Simulation summary

1. BaVN2 [Cmce]: Boltzmann equation in r2SCAN share of the lattice thermal conductivity that is tunnelling between modes at 300 K by the Boltzmann equation in r2SCAN 7 %, mean lattice thermal conductivity at 300 K by the Boltzmann equation in r2SCAN 3.43 W/(m K)
2. Sr$_3$CoC$_3$N$_3$ [P6$_3$/m]: DFT (r2SCAN) share of the lattice thermal conductivity that is tunnelling between modes at 300 K by the Boltzmann equation in r2SCAN 12 %, ratio of the lattice thermal conductivity in r2SCAN at 300 K in the best direction to that in the worst 1.9, lattice thermal conductivity in r2SCAN at 300 K in the worst direction 1.73 W/(m K), lattice thermal conductivity in its best direction at 300 K by the Boltzmann equation in r2SCAN 3.29 W/(m K), mean lattice thermal conductivity with one isotope of each element at 300 K by the Boltzmann equation in r2SCAN 2.26 W/(m K), share of the heat-carrying phonons' scattering that is by four-phonon collisions at 300 K by the Boltzmann equation in r2SCAN 29 %
3. RhAsSe [P2$_1$3]: DFT (r2SCAN) share of the lattice thermal conductivity that is tunnelling between modes at 300 K by the Boltzmann equation in r2SCAN 1 %, ratio of the best direction's lattice thermal conductivity to the worst's at 300 K by the Boltzmann equation in r2SCAN 1.00, lattice thermal conductivity in its worst direction at 300 K by the Boltzmann equation in r2SCAN 26.52 W/(m K), mean width of the phonons, as a share of their frequency, at 300 K by the Boltzmann equation in r2SCAN 0.2 %, lattice thermal conductivity in its best direction at 300 K by the Boltzmann equation in r2SCAN 26.52 W/(m K), free path beyond which half of the heat is carried at 300 K by the Boltzmann equation in r2SCAN 67.5 nm
4. Ba4Ti3O10 [Fmm2]: DFT (r2SCAN) share of the lattice thermal conductivity that is tunnelling between modes at 300 K by the Boltzmann equation in r2SCAN 16 %, ratio of the best direction's lattice thermal conductivity to the worst's at 300 K by the Boltzmann equation in r2SCAN 1.77, lattice thermal conductivity in its worst direction at 300 K by the Boltzmann equation in r2SCAN 2.40 W/(m K), mean width of the phonons, as a share of their frequency, at 300 K by the Boltzmann equation in r2SCAN 4.1 %, lattice thermal conductivity in its best direction at 300 K by the Boltzmann equation in r2SCAN 4.24 W/(m K), free path beyond which half of the heat is carried at 300 K by the Boltzmann equation in r2SCAN 26.3 nm
5. RhLiGeO$_4$ [Imma]: Boltzmann equation in r2SCAN share of the lattice thermal conductivity that is tunnelling between modes at 300 K by the Boltzmann equation in r2SCAN 1 %, mean lattice thermal conductivity at 300 K by the Boltzmann equation in r2SCAN 28.90 W/(m K), ratio of the best direction's lattice thermal conductivity to the worst's at 300 K by the Boltzmann equation in r2SCAN 1.05, lattice thermal conductivity in its worst direction at 300 K by the Boltzmann equation in r2SCAN 27.96 W/(m K), mean width of the phonons, as a share of their frequency, at 300 K by the Boltzmann equation in r2SCAN 0.8 %, lattice thermal conductivity in r2SCAN at 300 K in grains of 20 nm 5.9 W/(m K)
6. Sn$_3$Ca$_2$O$_8$ [C2/m]: Boltzmann equation in r2SCAN share of the lattice thermal conductivity that is tunnelling between modes at 300 K by the Boltzmann equation in r2SCAN 3 %, mean lattice thermal conductivity in r2SCAN at 300 K 10.47 W/(m K), ratio of the best direction's lattice thermal conductivity to the worst's at 300 K by the Boltzmann equation in r2SCAN 1.75, lattice thermal conductivity in its worst direction at 300 K by the Boltzmann equation in r2SCAN 7.28 W/(m K), mean width of the phonons, as a share of their frequency, at 300 K by the Boltzmann equation in r2SCAN 1.3 %
7. ZnLiRbS$_2$ [I-4m2]: DFT (r2SCAN) share of the lattice thermal conductivity that is tunnelling between modes at 300 K by the Boltzmann equation in r2SCAN 2 %, ratio of the best direction's lattice thermal conductivity to the worst's at 300 K by the Boltzmann equation in r2SCAN 2.09, lattice thermal conductivity in its worst direction at 300 K by the Boltzmann equation in r2SCAN 1.66 W/(m K), mean width of the phonons, as a share of their frequency, at 300 K by the Boltzmann equation in r2SCAN 1.9 %, lattice thermal conductivity in its best direction at 300 K by the Boltzmann equation in r2SCAN 3.46 W/(m K), free path beyond which half of the heat is carried at 300 K by the Boltzmann equation in r2SCAN 15.3 nm
8. MgLuLiN$_2$ [P3m1]: Boltzmann equation in r2SCAN share of the lattice thermal conductivity that is tunnelling between modes at 300 K by the Boltzmann equation in r2SCAN 4 %, mean lattice thermal conductivity in r2SCAN at 300 K 8.7 W/(m K), ratio of the best direction's lattice thermal conductivity to the worst's at 300 K by the Boltzmann equation in r2SCAN 2.86, lattice thermal conductivity in its worst direction at 300 K by the Boltzmann equation in r2SCAN 3.87 W/(m K), mean width of the phonons, as a share of their frequency, at 300 K by the Boltzmann equation in r2SCAN 1.5 %